Simulation summary

Ge2TeS2 (space group Cc)
functional: r2SCAN
bulk modulus: 8 GPa